Task: estimate the r2SCAN meta-GGA result for triclinic Sc₂Bi₅YO₁₂ (P1).
Answer: density 7.523 g/cc, mean NN distance 2.139 Å, cell length a 6.727 Å, unit-cell edge length b 6.826 Å, lattice constant c 6.873 Å and average distance between Y and its 6 nearest neighbours 2.304 Å

Task: estimate the r2SCAN meta-GGA result for orthorhombic AlTi₃Rh₁₂ (Fmm2).
Answer: density 10.42 g/cc, mean NN distance 2.664 Å, cell length a 8.715 Å, unit-cell edge length b 10.95 Å, lattice constant c 9.397 Å and average distance between Al and its 12 nearest neighbours 2.704 Å

Task: estimate the DFT (PBEsol) result for tetragonal Bi₂UY (P4/mmm).
Answer: density 10.19 g/cc, mean NN distance 3.113 Å, average distance between U and its 6 nearest neighbours 3.119 Å and average distance between Y and its 6 nearest neighbours 3.119 Å

Task: estimate the r2SCAN meta-GGA result for cubic Ru₆Ti₂C (Fm3̄m).
Answer: density 9.927 g/cc, mean NN distance 2.190 Å, cell length a 7.818 Å and average distance between Ti and its 12 nearest neighbours 2.765 Å